Compound  Case  Functional  Remark  Result
O interstitial at the (131) twin boundary of C54-type TiSi<sub>2</sub>  most stable interstitial site, one solute atom per 0.73 nm², with a the shortest axis and c the longest  DFT-r2SCAN  not checked against measurements  energy change on segregation from an interstitial site in bulk TiSi<sub>2</sub> (negative if energetically favourable) -1.13 eV
interstitial F at the coincidence interface of C54 TiSi2(001) with Ru(0001)  one solute per 0.79 nm² of interface, 1:3 commensurate surface cells, twist angle 29.9°, in-plane strains of 2% and 1.4% in Ru, axes chosen so that a < b < c  DFT-PBEsol  not checked against measurements; an idealized interface, with no sites tried inside the Ru  energy of the solute at its most stable segregation site minus that at an interstitial site in bulk TiSi<sub>2</sub> -0.48 eV
interstitial C at the metastable form of the coincidence interface of C54 TiSi2(001) with N-terminated TiN(111)  one solute atom per 1.38 nm², matched at 7:19 surface cells, rotated by 4.2°, TiN strained by -3.1% and -3.6%, with a the shortest axis and c the longest  DFT-r2SCAN  not checked against measurements; an idealized interface, with no sites tried inside the TiN; the clean interface may be only metastable  energy of the solute at its most stable segregation site minus that at an interstitial site in bulk TiSi<sub>2</sub> -2.23 eV
interstitial H at the metastable form of the coincidence interface of C54 TiSi2(001) with N-terminated wurtzite AlN(000-1)  one solute atom per 0.79 nm², matched at 4:9 surface cells, rotated by 0.1°, AlN strained by 2.5% and 1.9%, with a the shortest axis and c the longest  RPBE  not checked against measurements; an idealized interface, with no sites tried inside the AlN; the clean interface may be only metastable  energy of the solute at its most stable segregation site minus that at an interstitial site in bulk TiSi<sub>2</sub> -0.84 eV
interstitial F at the coincidence interface of C54 TiSi2(001) with Si-terminated 3C-SiC(111)  1 solute per 0.59 nm², 3:7 surface-cell coincidence, twist 10.7°, SiC strain 1.6% and 1%, axes set so that a < b < c  RPBE  not checked against measurements; an idealized interface, with no sites tried inside the SiC  energy of the solute at its most stable segregation site minus that at an interstitial site in bulk TiSi<sub>2</sub> -2.10 eV
interstitial C at the coherent interface of C54 TiSi2(001) with O-terminated α-quartz SiO2(0001)  1 solute per 0.59 nm², 1:1 surface-cell coincidence, twist 0.1°, SiO<sub>2</sub> strain -2.9% and -3.4%, axes set so that a < b < c  DFT-PBEsol  not checked against measurements; an idealized interface, with no sites tried inside the SiO2  energy of the solute at its most stable segregation site minus that at an interstitial site in bulk TiSi<sub>2</sub> -1.71 eV
interstitial B at the coincidence interface of C54 TiSi2(001) with bcc Ta(110)  one solute atom per 1.18 nm², matched at 6:15 surface cells, rotated by 10.7°, Ta strained by 1.6% and 0.2%, with a the shortest axis and c the longest  DFT-PBEsol  not checked against measurements; an idealized interface, with no sites tried inside the Ta  energy of the solute at its most stable segregation site minus that at an interstitial site in bulk TiSi<sub>2</sub> -1.13 eV
interstitial B at the coincidence interface of C54 TiSi2(001) with two sheets of graphene  most stable interstitial site, one solute atom per 0.59 nm², matched at 1:4 surface cells, rotated by 0.1°, graphene strained by -2.8% and -3.4%, with a the shortest axis and c the longest  r2SCAN+rVV10  not checked against measurements; an idealized interface, with no sites tried inside the graphene  energy change on segregation from an interstitial site in bulk TiSi<sub>2</sub> (negative if energetically favourable) 0.03 eV
interstitial O at the coincidence interface of C54 TiSi2(001) with Ta-terminated WC-type TaN(0001)  1 solute per 1.38 nm², 7:19 surface-cell coincidence, twist 4.2°, TaN strain -1.2% and -1.8%, axes set so that a < b < c  DFT-r2SCAN  not checked against measurements; an idealized interface, with no sites tried inside the TaN; the host has moments that may be an artifact  energy of the solute at its most stable segregation site minus that at an interstitial site in bulk TiSi<sub>2</sub> -2.44 eV